Crystal & Symmetry & Case & Theory & Occupied surface-state energy referenced to the valence band top [eV] & Tensile surface stress τ averaged over in-plane directions [N/m] \\
\hline
O$_5$SiW & C2/c, #15 & (1 0 -1) surface, top layer half a layer of SiO, then O & DFT-r2SCAN & 0.43 & -0.9 \\
BiLaO$_4$ & C2/c, #15 & (0 1 0) surface, top layer 2 O, then La & DFT-r2SCAN & 0.26 & 1.1 \\